With r2SCAN+rVV10, we obtain for the reaction Si-CH3 + NH3 → Si-NH2 + CH4 of one molecule with one Si-CH3 bond in organosilicate glass (SiCOH) with CH3/Si = 1/3 (Si₃₀C₁₀O₅₅H₃₀ model) (prior to cleavage of a single 1.83 Å Si–C bond chosen for a low-lying transition state, molecule next to it, target Si bearing 3 O and 1 C, departing C bearing 3 H and 1 Si at 110°, 111° and 112° to that bond) (remark: the glass is a bond-switching model) an atoms-in-molecules (AIM) charge on the Si undergoing attack of 3.15 e, an AIM charge on the departing carbon atom of -0.66 e, a Bader charge of the molecule-derived N of -1.30 e and a transferred-H Bader charge of 0.44 e.
Calculations on the reaction SiCl(NCO)(g) + e⁻ → Si(NCO)(g) + Cl⁻(g) with B2GP-PLYP-D3(BJ)//ωB97X-D3(BJ) (remark: not checked against measurements) yield a thermochemical threshold at 0 K of 0.88 eV.
With r2SCAN+rVV10, we obtain for the ZrCl₄/NiSi(010) adsorption system, bare substrate, Pnma axes with b < a and b < c (adsorbed as the whole molecule, 0.89 per square nanometre) (remark: the thin slab distorts; the surface is metastable, as it has a lower form; a bond of the surface opens) a minimum Zr-Si distance between adsorbate Zr and surface Si of 2.80 Å, a minimum Zr-Ni distance between adsorbate Zr and surface Ni of 2.87 Å, a minimum Cl-Ni distance between adsorbate Cl and surface Ni of 2.29 Å, a minimum Cl-Si distance between adsorbate Cl and surface Si of 2.18 Å and a largest change in Zr-Cl bond length on adsorption of 0.353 Å.
With RPBE//rev-vdW-DF2, we obtain for the reaction SiIN(C(CH3)(NCH3))(CH3)* → SiN(C(CH3)(NCH3))(CH3)* + I* on Co/Si-terminated CoSi(100) (remark: not checked against measurements; an adsorbate has partly split; close to its periodic image, so may depend on the cell's size) an energy change of the surface reaction, each species adsorbed on its own of 0.37 eV.
Calculations on the reaction O-H* + (O)2Zr(C5H5)(NMe2)* → (O)3Zr(C5H5)* + HNMe2 (later ligand exchange; following O-H* + ZrCp(NMe2)3 → O-Zr(C5H5)(NMe2)2* + HNMe2 and then O-H* + O-Zr(C5H5)(NMe2)2* → (O)2Zr(C5H5)(NMe2)* + HNMe2; the grafted Zr is bonded to two O of the surface) on OH-terminated amorphous SiO₂ (4.1 OH/nm²) (1.45 nm² supercell) with HSE06-D3(BJ)//r2SCAN+rVV10 (remark: r2SCAN+rVV10 missed its lab check on barriers; may be largely strain; one patch of a glass that a learned potential made) yield an energy barrier of 0.26 eV, a reverse barrier from the adsorbed products of 0.48 eV and an overall energy barrier including desorption (largest rise from any state to a later one) of 0.55 eV.
With r2SCAN+rVV10//rev-vdW-DF2, we obtain for solid Ir(nbd)(C5H5) (molecular crystal, space group C2/c, 8 formula units per primitive cell, hypothetical packing copied from the Co analogue, an ordered model of a disordered crystal) (remark: the same calculation in rev-vdW-DF2 missed its lab check on differences between like compounds) a magnitude of the static lattice energy (vibrations neglected) of 101.1 kJ mol⁻¹ and a ΔH_sub(298 K) estimated as ΔE_static − 2RT of 96.2 kJ mol⁻¹.
With LC-ωPBE-D3(BJ)/SMD//B3LYP-D4 with no outer waters, we obtain for the aqueous half-reaction [Ti(OH)(H2O)5]³⁺ + H⁺ + e⁻ ⇌ [Ti(H2O)6]³⁺ (remark: the same calculation in ωB97M-V/SMD missed its lab check; the method's mean absolute error on like measurements is 0.44 V) a standard redox potential (vs. SHE) of 1.11 V.
With r2SCAN+rVV10, we obtain for a wurtzite-type GaN(0001) capacitor with N-terminated TaN(111) electrodes at zero bias (8 cation layers, mismatch taken up by straining the rock-salt TaN, abrupt interfaces, no domain walls) (remark: this method missed its lab check; an electrode reconstructed; includes any change in the interface's bonding) a change in electron Schottky barrier height on polarization reversal (P away from minus toward the electrode) of 0.32 eV, a ferroelectric modulation of the electron barrier height after scaling to a thick film (polarisation away from minus towards the electrode) of 0.33 eV and an effective screening length of 0.011 Å.